Computed values

* FeZn2InN (space group P4/mmm): AM05 (remark: not the ground state) DOS within ~0.2 eV of EF 0.522 states/eV per atom, spin polarization ratio near the Fermi energy 14.64 %, highest spin moment of any atom 0.690 μ_B
* CaTiPb2O6 (space group F-43m): OFR2 enthalpy of formation -2.0 eV/atom
* Sc2Zn (space group I4/mmm): MACE-MPA-0 (machine-learned potential) (remark: without LO-TO splitting) maximum zone-center phonon frequency (no LO-TO splitting) 151 cm^-1
* V3Se (space group I-42m), ε_[001] = +3%, uniaxial: HSE06 DOS within ~0.4 eV of EF 0.533 states/eV per atom